DFT results

am-SiO2 with a surface concentration of 4.1 Si-CH3 moieties per nm², Cl atom (bonded to Si of the surface) of reacted ZrCl4 (split into Cl3Zr (on O) and Cl (on Si)), θ = 0.69 nm⁻²; HSE06 ΔSCF on r²SCAN+rVV10 geometries (remark: not checked against measurements; one small patch, and a learned potential made the glass; other products may be lower); Cl 2p3/2 core-level shift with respect to Zr-bound Cl in gaseous ZrCl4 -1.34 eV
clean (-111)-oriented monoclinic HfO2 surface, Cl atom (bonded to Hf) of intact adsorbed HfCl4, θ = 0.76 nm⁻²; PBEsol ΔSCF on r²SCAN+rVV10 geometries (remark: not checked against measurements; partly dissociated, with a bond stretched by over 18%); Cl 2p3/2 core-level shift with respect to Hf-bound Cl in gaseous HfCl4 -2.30 eV